Simulation summary

| crystal | space group | system | theory | remark | CBM depth below vacuum [eV] |
|---|---|---|---|---|---|
| SrCo2(PO4)2 | P-1 | (1-11) surface, ending in O over Co, from the bulk band edges | r2SCAN+U | - | 2.7 |
| B1 manganese(II) oxide(100) surface | - | MnO-terminated, with MnO beneath, from the bulk band edges | r2SCAN+U | - | 2.2 |
| Mn2CaSrO6(010) surface | Pmc21 | terminated by 2 O, with O beneath, from the bulk band edges | HSE06 | - | 5.0 |
| CaAs2O6 | P-31m | (10-11) surface, ending in O over O and As, from the bulk band edges | r2SCAN | - | 3.8 |
| SnCr2ZnO6(01-15) surface | R3 | O-terminated, with O and CrSn beneath, from the bulk band edges | HSE06 | - | 3.3 |
| In2Ba7Se6F8(010) surface | C2/m | In2Ba7Se6F8-terminated, with In2Ba7Se6F8 beneath, from the bulk band edges | r2SCAN | - | 2.7 |
| C8H8DyNO9(110) surface | P-1 | O-terminated, with 3 H beneath, from the bulk band edges | HSE06 | 4f levels left out | 2.9 |
| NaReO4 | I41/a | (001) surface, ending in 2 O over NaRe, from the bulk band edges | HSE06 | - | 4.1 |
| Sr2TiMoO6 | C2/m | (110) surface, ending in O over SrO, from the bulk band edges | r2SCAN+U | - | 3.1 |
| Ruddlesden–Popper Sn2Ba3O7(001) surface | - | O-terminated, with Ba beneath, from the bulk band edges | r2SCAN | - | 1.4 |
| AlV3O9 | C2/c | (10-1) surface, ending in O over O, from the bulk band edges | r2SCAN | - | 6.5 |
| gadolinium oxyorthosilicate(20-1) surface | C2/c | O-terminated, with O beneath, from the bulk band edges | r2SCAN | - | 1.6 |